First-principles data

GGA-PBEsol run on Al6Re in Cmcm, No. 63, Cl substituting for Re in an off-center position (remark: not checked against measurements; a lower pair with a displaced host atom isn't counted; may depend on the cell's size) finished: formation energy above that of the most favorable Cl site, at the Al-rich extreme where the formation energy of a native defect falls to zero = 0.00 eV, formation energy above that of the most favorable Cl site, at the Re-rich extreme where the formation energy of a native defect falls to zero = 1.89 eV, ΔEf relative to the most stable Cl site (midpoint chemical potentials) = 0.60 eV